Calculated properties

When the (001) surface of Y2SnTe4 (C2/m) (20.3 Å film) is calculated with HSE12s+SOC, the calculated band-gap energy is 0.90 eV. When a (110) thin film of RhNiAl2 (thickness ≈ 12 Å, Ga substituted for the outermost Al) is calculated with SOGGA, the calculated band-gap energy is 0.00 eV. We ran HSE06 hybrid DFT on Hf2RuRh(1 1 0) (P4/mmm, tetragonal) (4.5 Å thick film) and found that its calculated band-gap energy is 0.00 eV. When BaAu2Si (I41/amd, tetragonal) is calculated with LAK, the calculated band-gap energy is 0.00 eV. When RuCu2Al3 (P4/mmm, tetragonal) is calculated with DFT (PBEsol), the calculated band-gap energy is 0.00 eV. We ran HISS on a (110) thin film of HfAuAg (with a thickness of about 8 Å) and found that its calculated band-gap energy is 0.00 eV. We ran HSE06 hybrid DFT on ScW5 (C2/m, monoclinic) and found that its calculated band-gap energy is 0.00 eV. We ran HSE06 hybrid DFT on TaCo2Al5 (P2/m) and found that its calculated band-gap energy is 0.00 eV.